Computed values

transition-state theory on RPBE with PBEsol's prefactor predicts that an isolated Fe adatom at the B-type step (triangular microfacet) on Rh(111) (remark: the same calculation in r2SCAN+rVV10 missed its lab check on barriers) has a jump rate per path parallel to the step at its foot, 25 °C of 310000 s⁻¹, a jump rate per path parallel to the step at its foot, 100 °C of 7.5e+06 s⁻¹, a jump rate per path parallel to the step at its foot, 250 °C of 2.8e+08 s⁻¹ and a jump rate per path parallel to the step at its foot, 400 °C of 2.1e+09 s⁻¹.
CCSD(T)//ωB97X-D3(BJ) predicts that the gas-phase dissociative electron attachment e⁻ + YPhCl2 → YPhCl⁻ (rearranged) + Cl (remark: not checked against measurements) has an E_th (thermochemical, 0 K) of 3.98 eV.
r²SCAN predicts that an O atom (bonded to 1 In, 2 Ga and 1 Zn; to 1 In and 2 Ga without the defect; 3.96 Å from the defect) at an O vacancy holding two H (charge +2; as one H on metal and a hydroxyl; the missing O was bonded to 2 Ga and 1 Zn; nearest metals Ga at 1.8 Å, Ga at 1.9 Å, Zn at 2.6 Å, Ga at 2.9 Å and Ga at 3.7 Å) in amorphous multicomponent oxide with In, Ga and Zn cations in a mole ratio of 1:4:1 (remark: such values missed their lab check; a learned potential made the glass) has an electric quadrupole coupling constant C_Q of the O-17 nucleus of 1.87 MHz and a η_Q of 0.82.
GGA-PBEsol gives Co at the coincidence interface of Mo(110) with Si-terminated 3C-SiC(111) (one solute atom per 0.84 nm², matched at 6:5 surface cells, rotated by 19.5°, SiC strained by 2.3% and 0.2%) (remark: the same calculation in r2SCAN missed its lab check; an idealized interface, with no sites tried inside the SiC) a Rice-Wang embrittlement energy per solute atom, signed negative for embrittlers and positive for cohesion enhancers, solute ending up on the Mo fracture surface of -0.19 eV.
r²SCAN+rVV10 predicts that the band of the rock of CH3 bonded to N (mixed with the N-C stretch of CH3 bonded to N; the highest in wavenumber of 4 such; one mode per cell) at the reacting site after the step SiMe3(NMe2) → SiMe3* + NMe2* on bare h-La2O3(0001) (cell area 1.2 nm²) (remark: such values missed their lab check in r2SCAN+rVV10; the product may have lower forms) has a ν̃_harm of 1191 cm^-1.
RPBE on rescaled PBEsol geometries gives the ledge along [010] on the (100)-oriented surface of nickel in No. 225 (vicinal model: unreconstructed (401), single-height steps, terrace width = 6.9 Å) (remark: the same calculation in r2SCAN+rVV10 missed its lab check) an energy to form one repeat length of step edge of 314 meV and an E_step per unit length of 88.4 meV/Å.
HSE06+D3(BJ) gives a W vacancy near the interface of amorphous HfO2 on monolayer WS2 (3.1 Å into monolayer WS2 from interface 2, site bonded to 6 S) (remark: one site in one model; one charge is only metastable; includes a wider rearrangement of the stack; not converged with the cell's size; a broken-symmetry spin state; this method missed its lab check) an E_t − E_V (+4/+3, ML WS2) of -0.33 eV, a trap depth ε(+4/+3) below the monolayer WS2 CBM of 2.40 eV, a +4/+3 CTL referenced to the VBM of amorphous HfO2 of 1.02 eV and an E_CBM(a-HfO2) − ε(+4/+3) of 4.54 eV.
LAK with a full core hole on r²SCAN geometries gives the mean spectrum of 8 random O atoms in amorphous In-Ga-Zn oxide (In:Ga:Zn = 3:1:1) (defect-free, quenched sample 7, 1 eV broadening, energy scale calibrated to ZnO's measured peak) (remark: such values missed their lab check; a learned potential made the glass) an oxygen K-edge XAS onset (0.25 Mb cross-section threshold) of 531.81 eV, a centre of gravity of the oxygen K-edge X-ray absorption spectrum over 528–548 eV of 538.49 eV and an energy of the absorption maximum in the single-peaked O K-edge spectrum of 533.9 eV.
r²SCAN gives vacancy-mediated migration of Ag in vanadium aluminum carbide in No. 194 (substituting for Al, as a complex with a vacant Al site) a m_Ag, lowest-energy state of 0 Bohr magnetons, a relaxation volume Ω_rel of the lowest-energy state of 3.0 Å^3, a shortest Ag-V distance in the lowest-energy state of 2.76 Å and a shortest Ag-Al distance in the lowest-energy state of 2.83 Å.
r²SCAN predicts that interstitial Zr in amorphous Ti42Si8N50 (starting positions at the largest voids, after relaxation, mean over sites) (remark: not checked against measurements; a learned potential made the glass) has an incorporation energy with respect to bulk Zr of -1.61 eV.
optB88-vdW on rev-vdW-DF2 geometries predicts that an ordered monolayer of the phosphonic acid C11H23O3P (R-PO(OH)2 → RPO3H* + ½ H2, R = undec-10-enyl) on bare Ag(111) (4.63 molecules per nm², 1 per cell) (remark: this kind of calculation missed its lab check; such changes were mostly too negative; noisy by about 0.05 eV) has a Φ_coated − Φ_uncoated of -0.43 eV.
DD-PBE0 on HSE06 geometries predicts that a defect pair of Mg replacing Al and Zn replacing Al in corundum (alumina) (spin-1/2 center with charge -1 and roughly C1 symmetry) (remark: HSE06, which gave the structure, may spread the hole too far) has a total net spin on aluminum atoms of -0.01 electrons, a total net spin on magnesium atoms of 0.00 electrons, a total net spin on oxygen atoms of 0.93 electrons and a total net spin on zinc atoms of 0.09 electrons.
r²SCAN predicts that a Ga atom (neighbours O at 1.83, 1.86 and 1.88 Å; H at 1.56 Å; nearest metal Ga at 2.93 Å; 1.56 Å from the defect) at an O vacancy holding one H (charge -1; as H on metal; the missing O was bonded to 1 In, 2 Ga and 1 Zn; nearest metals Ga at 1.5 Å, Zn at 1.7 Å, In at 2.4 Å, Ga at 2.5 Å and Ga at 2.9 Å) in amorphous-phase InGaZnO4 (remark: not checked against measurements; a learned potential made the glass; it may ionize in a larger cell; metals trap two of the electrons, and in HSE06 such forms are almost never as stable as charge +1; without the cell's charged background, about 0.2 eV higher per unit of positive charge; with the core hole its sign may differ) has an initial-state Ga 1s binding energy relative to the average for gallium in the defect-free film of -0.44 eV and an initial-state Ga 1s core-level binding energy shift relative to the same atom in the defect-free structure of -0.59 eV.
r²SCAN gives an O atom (bonded to 2 In and 2 Ga; 3.97 Å from the defect) at interstitial H (charge -1; as a hydroxyl; nearest metals In at 2.4 Å, In at 2.5 Å, In at 2.5 Å, In at 2.9 Å and Ga at 3.2 Å) in amorphous oxide of In and Ga in the atomic ratio 2:1 (remark: not checked against measurements; a learned potential made the glass; it may ionize in a larger cell; metals trap two of the electrons, and in HSE06 such forms are almost never as stable as charge +1; includes a lasting rearrangement of the glass; without the cell's charged background, about 0.2 eV higher per unit of positive charge; with the core hole its sign may differ) an initial-state O 1s binding energy relative to the average for oxygen in the defect-free film of 0.70 eV and an initial-state O 1s core-level binding energy shift relative to the same atom in the defect-free structure of 0.33 eV.
HSE predicts that a defect pair of N replacing O and W replacing Hf in HZO in No. 7 (polar orthorhombic phase, Hf and Zr in alternate (001) planes, charge -1, spin 1, on the O site with 2 Hf and 2 Zr at a mean 2.19 Å, about C1 symmetry, nucleus: Zr with 6 O at 2.07 to 2.27 Å and 1 N at 2.09 Å, 3.4 Å from the atom with the most spin) has a ∫(ρ↑ − ρ↓) dV over the atom's Voronoi cell of 0.012 electrons, a net s-electron spin within the atom's projector augmented-wave sphere of 0.003 electrons and a N_d↑ − N_d↓ in the atom's PAW sphere of 0.009 electrons.
rev-vdW-DF2 gives *Al(CH3)2Cl decomposition to *Al(CH3)Cl + *CH3 over the Al-terminated (100) facet of RuAl already covered by 13.0 F adatoms per nm² (surface cell area 1.07 nm²) (remark: this method missed its lab check on clean surfaces' barriers; the barrier may be too high, as the path starts above the reactants' lowest state; the surface itself rearranges; the layer rearranges into a higher form than its reference, and a lower one may exist; any barrier to entering the layer is left out) a transition-state level on the energy profile, with the gas-phase reactant as zero of -0.67 eV.
r²SCAN molecular dynamics predicts that one impact of a neutral 8 eV He atom on bare W(100) (incident along the normal, on a line that passes 1.29 Å from W at the top and 1.64 Å from W at the top, slab at 0 K) (remark: not checked against measurements; one trajectory, not a mean) has a number of substrate bonds left broken of 0.00.
rev-vdW-DF2 gives IrF6 adsorbed on Al/Ir-terminated IrAl(110) precovered with 3.9 Al per nm² (1.02 nm² cell) (remark: an adsorbed state may be short-lived; it may split as it lands) a nearest-neighbour Ir_ads–Al_surf distance of 2.66 Å, a nearest-neighbour F_ads–Al_surf distance of 1.77 Å and a maximum Ir–F bond distance in the adsorbate of 2.16 Å.
harmonic transition-state theory on RPBE//rev-vdW-DF2 predicts that the dissociation of adsorbed MoO2Cl2 into adsorbed MoOCl2 and O on CH3-precovered Mo(321) (7.2 CH3 per nm²) (surface cell area 1.11 nm²) (remark: the layer rearranges into a higher form than its reference, and a lower one may exist; the saddle has no imaginary mode on a rigid slab; the search may have missed a lower arrangement of the layer; may be too fast, as any rise to the separated fragments isn't counted) has a log₁₀ of the forward rate constant k_f (s⁻¹) at 200 °C of 8.9, a log₁₀ of the forward rate constant k_f (s⁻¹) at 300 °C of 9.6 and a log₁₀ of the forward rate constant k_f (s⁻¹) at 400 °C of 10.1.
transition-state theory on r²SCAN+rVV10 with PBEsol's prefactor predicts that a single rhodium adatom at an A-type step, with its square microfacet, on Pd(111) (remark: this method missed its lab check on barriers; the adatom is metastable, as it's lower once it enters or rearranges the surface; the slab's magnetism may be an artefact; only a scale, as the barrier is under 3 kT) has a terrace diffusion hop rate per path at 25 °C of 3e+11 s⁻¹, a terrace diffusion hop rate per path at 100 °C of 4.5e+11 s⁻¹, a terrace diffusion hop rate per path at 250 °C of 7.1e+11 s⁻¹ and a terrace diffusion hop rate per path at 400 °C of 9.2e+11 s⁻¹.
harmonic transition-state theory on rev-vdW-DF2 predicts that the reaction Co(acac)2* → Co(CH3C(O)CHC(CH2)O)(acac)* + H* on Co/Si-terminated CoSi(100) precovered with 1.9 acac per nm² (1.56 nm² cell, acac: acetylacetonate) (remark: this method missed its lab check on clean surfaces' barriers; any barrier to entering the layer is left out; may be too fast, as any rise to the separated fragments isn't counted) has a log₁₀ of the reaction probability per gas-surface collision at 300 °C, without blocking by the layer of -8.4.
r²SCAN predicts that a Ga atom (bonded to 4 O; 2.29 Å from the defect) at interstitial H (charge +1; as a hydroxyl; nearest metals Ga at 2.3 Å, In at 2.6 Å, Ga at 2.8 Å, Ga at 2.8 Å and Ga at 2.9 Å) in amorphous multicomponent oxide with In, Ga and Zn cations in a mole ratio of 1:2:1 (remark: not checked against measurements; a learned potential made the glass; without the cell's charged background, about 0.2 eV higher per unit of positive charge; with the core hole its sign may differ) has an initial-state Ga 1s binding energy relative to the average for gallium in the defect-free film of 0.46 eV and an initial-state Ga 1s core-level binding energy shift relative to the same atom in the defect-free structure of 0.52 eV.
r²SCAN+rVV10 predicts that perovskite PbTiO3:Zr (6 Zr_Ti per 8 f.u.) (one special quasirandom structure, stress-free) (remark: not checked against measurements) has a ΔE vs. 0.25 PbTiO3 (perovskite) + 0.75 PbZrO3 (perovskite) of 37.7 meV per formula unit.
r²SCAN predicts that P replacing Se in MgZn3Se4 in No. 215 (ordered phase of the alloy) has a d_min(P–Se), q = +2 of 2.30 Å, a P displacement from the ideal lattice site, charge state +2 of 1.11 Å, a d_min(P–Zn), q = +1 of 2.33 Å, a P displacement from the ideal lattice site, charge state +1 of 0.87 Å, a d_min(P–Zn), q = 0 of 2.33 Å and a P displacement from the ideal lattice site, charge state 0 of 0.14 Å.
ωB97X-D3(BJ) gives the gas-phase reaction between Al(CH3)3 and CF3 yielding Al(CH2)(CH3)2 and CHF3 by abstraction a molar activation entropy from infinitely separated reactants along the doublet reaction path at 1 bar and 298 K of -158.0 J/(mol K) and a ΔZPVE from the separated reactants to the doublet TS of -9.0 kJ mol⁻¹.
ωB97M-V//ωB97X-D3(BJ) gives electron-attachment-induced NiPr2 loss from gas-phase TeH(NiPr2) giving TeH⁻ (remark: not checked against measurements) an E_th (thermochemical, 0 K) of -0.39 eV.
ωB97M-V//ωB97X-D3(BJ) predicts that the gas-phase ligand exchange Ni(CH2CHCH2)Cp + SiH(CH3)3 → NiHCp + Si(CH2CHCH2)(CH3)3 (remark: not checked against measurements) has a ΔH‡(298 K) relative to separated reactants on the triplet surface of 114.8 kJ mol⁻¹.
r²SCAN+rVV10//rev-vdW-DF2 gives the reaction Ru(acac)2(CO)2* → Ru(acac)2(CO)* + CO* on Ru(0001) precovered with 5.0 CH3 per nm² (1.59 nm² cell, acac: acetylacetonate) (remark: the same calculation in rev-vdW-DF2 missed its lab check on clean surfaces' barriers; any barrier to entering the layer is left out) a transition-state level on the energy profile, with the gas-phase reactant as zero of -1.78 eV.
r²SCAN with spin–orbit coupling predicts that Nb3B4 in Immm (remark: not checked against measurements) has a ħ²ω_p² (Drude, E ∥ a) of 39.3 eV², a square of the intraband plasma energy along the b axis of 32.0 eV² and a ħ²ω_p² (Drude, E ∥ c) of 29.1 eV².
rev-vdW-DF2 predicts that H substituting for one Ti atom 0.2 Å below the (100) surface of TiN (H at the vacancy edge, cost of creating the vacancy included) (remark: this method missed its lab check on pure metals; reference state: run without spin, though it may be magnetic) has a segregation energy relative to the equivalent site 4.2 Å below the surface (negative if this site is favored) of -0.40 eV.
r²SCAN predicts that a defect pair of C replacing O and an O monovacancy in alpha-quartz silica (spin-polarized, total moment 1 μB at charge state +1 and 2 μB at charge state 0) (remark: the spin is unsure; a lower electronic state was found; the carrier changes its orbital on the way; one vibration describes it poorly; such barriers missed their lab check, and real ones can be far lower) has a classical hole-capture energy barrier from the crossing of the configuration-coordinate curves, initial charge 0 of 0.15 eV and a Marcus barrier for hole capture in charge state 0 of 0.01 eV.
rev-vdW-DF2 gives the elementary step CH3C(CH2)NC(CH2)NC(CH2)CH3* → CH3C(CH)NC(CH2)NC(CH2)CH3* + H* on the Al/Cu-terminated η2-CuAl(001) surface, with cell axes ordered b < c < a (remark: not checked against measurements) a reaction energy at infinite separation of the adsorbed species of 0.02 eV.